DFT results

## InSiSe3 (C2/m), F on Se's site, site 4i at 0.31 0 0.39
r²SCAN+rVV10 with HSE06 band edges results
charge-state transition level (1+/0) referenced to the VBM: 1.23 eV
charge-state transition level (1+/0) under the CBM: 0.02 eV
charge-state transition level (0/1−) referenced to the VBM: 1.24 eV
charge-state transition level (0/1−) under the CBM: 0.02 eV

## V2Zn4O9 (P21), substitutional Cl impurity at the O site, 2a site at x = 0.01, y = 0.18, z = 0.08, growth conditions giving the lowest defect formation energy
r²SCAN with HSE06 band edges results
E_f(q = +1, EF = E_VBM): -1.22 eV
E_f(q = 0, EF = E_VBM): 1.63 eV

## Nb2HfC3 (P-3m1), (10-11) facet, outermost layer half a layer of C, subsurface Nb, C and Hf
DFT-r2SCAN results
surface relaxation Δz of the outer C atoms (relative to the slab center, outward positive): -0.10 angstrom

## zinc carbodiimide (I-42d), Zn interstitial, in equilibrium with the host's decomposition products
r²SCAN with HSE06 band edges results
remark: further charges may be stable
E_f(q = +2, EF = E_VBM): -2.71 eV
E_f(q = +1, EF = E_VBM): 0.85 eV
E_f(q = 0, EF = E_VBM): 2.70 eV

## AlCr5Se8 (F-43m), (111) surface, ending in Cr over Al, from the bulk band edges
DFT-HSE06 results
E_vac − E_VBM: 4.2 eV

## Ga2Sr3As4 (C2/c)
r²SCAN+rVV10 results
distance between the nearest gallium and arsenic atoms: 2.46 angstrom
distance between the nearest strontium and arsenic atoms: 3.05 angstrom

## CaMgPt (Pnma)
DFT-r2SCAN results
volume: 22 Å³ per atom

## CuBS2 (P21), (10-1) facet, outermost layer B, subsurface S, from the bulk band edges
DFT-r2SCAN results
CBM depth below vacuum: 4.5 eV

## Ca7Ge2NbN9 (P21/m), neutral Ge vacancy, site 2e at 0.54 0.25 0.72, Ge-rich
DFT-r2SCAN results
formation enthalpy: 3.5 eV

## Li2SrGeS4 (I-42m), S vacancy, in the growth that favours it most
r²SCAN with HSE06 band edges results
remark: further charges may be stable
defect formation energy at mid-gap: 1.40 eV

## Sc2Ni2O7 (Fd-3m), substitutional Mg impurity at the Sc site, in equilibrium with the host's decomposition products
r²SCAN with HSE06 band edges results
defect formation energy at mid-gap: 1.06 eV

## ZnMg3Te4 (P-43m), (110) facet, outermost layer MgZnTe2, subsurface Mg2Te2, from the bulk band edges
r²SCAN+rVV10 results
E_vac − E_VBM: 6.0 eV

## CuLaSi (P63/mmc), neutral Si vacancy, under silicon-rich conditions
DFT-r2SCAN results
formation enthalpy: 2.6 eV

## Cd8Te7Se (F-43m), Se vacancy, in the growth that favours it most
r²SCAN+rVV10 with HSE06 band edges results
remark: further charges may be stable
defect formation energy at mid-gap: 1.44 eV

## hafnium zirconate (Pc), complex formed by a substitutional Si impurity at the Hf site and an O interstitial, ordered alloy phase
DFT-r2SCAN results
charge-state transition level (2+/0) referenced to the VBM: 0.42 eV
charge-state transition level (0/2−) referenced to the VBM: 1.41 eV

## Fe8Mn (I4/mmm), neutral Fe vacancy, Wyckoff position 8h (0.33, 0.33, 0), in the Fe-rich limit
DFT-r2SCAN results
formation enthalpy: 1.7 eV